{"compound": "wurtzite GaN", "space_group": "P63mc", "system": "interstitial Ni, charge +2, spin 1, about C3v symmetry, nucleus: Ga with 4 N at 1.91 to 2.01 Å and 1 Ni at 2.63 Å, 2.63 Å from the atom with the most spin, mean of 3 alike", "method": "r2SCAN on HSE06 geometries", "remark": "the isotropic part lacks core polarization; in a test radical the isotropic part was over 25% off the all-electron value", "isotropic hyperfine parameter a(⁶⁹Ga) [MHz]": -6.12, "anisotropic part (A∥ − a_iso)/2 of the ⁶⁹Ga hyperfine interaction [MHz]": 0.83}
{"compound": "beta-Ga2O3", "space_group": "C2/m", "system": "N on O's site next to interstitial H, charge +1, spin 1/2, on the O site with 3 Ga at a mean 1.87 Å, about C1 symmetry, nucleus: Ga with 3 O at 1.80 to 1.94 Å and 1 N at 1.87 Å, 1.87 Å from the atom with the most spin", "method": "PBEsol on HSE06 geometries", "remark": "this charge is never the stable one; the isotropic part lacks core polarization", "isotropic hyperfine parameter a(⁶⁹Ga) [MHz]": -127, "anisotropic part (A∥ − a_iso)/2 of the ⁶⁹Ga hyperfine interaction [MHz]": 2.87}